Calculated properties

An O atom (bonded to 1 In and 2 Ga; 2.92 Å from the defect) at an O vacancy (charge 0; the missing O was bonded to 1 In and 2 Ga; nearest metals Ga at 1.6 Å, In at 1.7 Å, Ga at 1.9 Å, Ga at 3.0 Å and Ga at 3.4 Å) in amorphous InGaO_x (In/Ga = 1/2) was studied in HSE06 on r2SCAN geometries (remark: such values missed their lab check; a learned potential made the glass), where its ¹⁷O C_Q equals 5.60 MHz. Within r2SCAN, a Ga atom (bonded to 4 O; 2.85 Å from the defect) at an O vacancy holding one H (charge +1; as H on metal; the missing O was bonded to 1 Ga and 2 Zn; nearest metals Zn at 1.8 Å, Ga at 1.8 Å, Ga at 2.8 Å, Zn at 2.9 Å and Zn at 3.4 Å) in amorphous InGaZnO_x (In/Ga/Zn molar ratio 1/3/6) (remark: not checked against measurements; a learned potential made the glass; without the cell's charged background, about 0.2 eV higher per unit of positive charge; with the core hole its sign may differ) is found to have an initial-state Ga 1s core-level binding energy shift relative to the Ga average in the defect-free film of -0.22 eV and a ΔE_B(Ga 1s, initial state) with respect to the same site in the defect-free cell of 0.12 eV.